Simulation summary

crystal, case, functional, remark, electric quadrupole coupling constant C_Q of the O-17 nucleus [MHz], EFG asymmetry parameter η
"amorphous mixed oxide of indium, gallium and zinc in the atomic proportions 3:1:2", "O atom (bonded to 3 In and 1 Zn; 3.19 Å from the defect) at an O vacancy holding one H (charge -1; as H on metal; the missing O was bonded to 3 In and 1 Zn; nearest metals In at 1.7 Å, In at 2.1 Å, In at 2.5 Å, In at 2.7 Å and Zn at 3.7 Å)", r²SCAN, "such values missed their lab check; a learned potential made the glass; it may ionize in a larger cell; metals trap two of the electrons, and in HSE06 such forms are almost never as stable as charge +1", 2.27, 0.76